At the RPBE level, Bi-doped Σ9 (221)[1-10] symmetric tilt grain boundary of fcc Au (1 solute atom per 0.77 nm²) (remark: the same calculation in r2SCAN missed its lab check) shows a ΔE_seg for the most stable segregation site, bulk Au substitutional reference (negative = attractive) of -0.38 eV.